Calculated properties

* C-type FeP3O9: r2SCAN+U bulk modulus 57 GPa
* AgIn12Bi3 intermetallic (space group P4/mmm): DFT (r2SCAN) absorption of a small sphere in water (400 to 700 nm) 7.3 μm²/μm³, absorption of a small sphere in water (700 to 1350 nm) 1.7 μm²/μm³
* TiV4Al intermetallic (space group Cmmm): DFT (r2SCAN) mean Bader basin volume (Ti) 11.9 Å³, mean Bader basin volume (V) 14.9 Å³, mean Bader basin volume (Al) 17.3 Å³
* C32H36FeN4 (space group P-1): r2SCAN+rVV10 mean Bader charge (N) -1.29 e, mean Bader charge (H) 0.01 e, mean Bader charge (Fe) 1.28 e, mean Bader charge (C) 0.10 e
* silver bismuth palladium sulfide (AgBiPdS3) (space group P2_12_12_1): r2SCAN with spin–orbit coupling valence spin splitting 25 meV, conduction spin splitting 19 meV
* rhodium silicide (Rh5Si3) (space group Pbam): DFT (r2SCAN) shear modulus 81.5 GPa, Young's modulus 216 GPa, Poisson ratio 0.33, density 9.41 g/cm³, hydrostatic bulk modulus 196 GPa, universal anisotropy index 0.85 [experimental value: density 9.47 g/cm³ (Rh5Ge3 type)]
* zirconium niobium silicide (ZrNb2Si2) (space group P4/mbm): DFT (r2SCAN) formation energy -0.79 eV/atom
* CrAsSe (space group Pca2_1): DFT (r2SCAN) elastic constant (C11) 188 GPa, elastic constant (C12) 40.4 GPa, elastic constant (C13) 41.0 GPa, elastic constant (C22) 189 GPa, elastic constant (C23) 39.8 GPa, elastic constant (C33) 188 GPa
* BaIr2GaSn intermetallic (space group P4/nmm): DFT (r2SCAN) shear modulus 38.4 GPa, Young's modulus 103 GPa, Poisson ratio 0.34, density 10.8 g/cm³, hydrostatic bulk modulus 108 GPa, universal anisotropy index 0.13
* ordered Zr0.2Ti0.8 (space group I4/m): DFT (r2SCAN) reflectance (450 nm) 52 %, reflectance (550 nm) 54 %, reflectance (633 nm) 57 %, reflectance (650 nm) 58 %
* Hg2GaCl (space group P21/m): r2SCAN+rVV10 band centre from the Fermi level (filled shells, Cl 3p) -4.54 eV
* Tl2AgPaS4 (space group P2/m): r2SCAN+rVV10 electrons per atom (filled shells, Tl 6s) 1.8, band centre from the valence band top (filled shells, Tl 6s) -4.70 eV, electrons per atom (filled shells, Tl 6p) 1.0, electrons per atom (filled shells, Ag 4d) 9.8, band centre from the valence band top (filled shells, Ag 4d) -3.28 eV, electrons per atom (filled shells, Pa 6d) 2.7